- monoclinic Ag2 Au1 Sn1 (Pm): MACE-MPA-0 (machine-learned potential) formation energy -0.06 eV per atom
- monoclinic Fe1 K1 Se2 (C2/c), +1% biaxial strain parallel to (001): r²SCAN net magnetic moment 0.00 μB per atom
- orthorhombic C3 N5 Nb8 (Amm2): MACE-MPA-0 (machine-learned potential) volume 11.2 Å³ per atom
- W3MoS6Te2 (Pm): optB88-vdW (remark: doubtful: it includes the strain energy of another functional's geometry) formation energy -0.76 eV per atom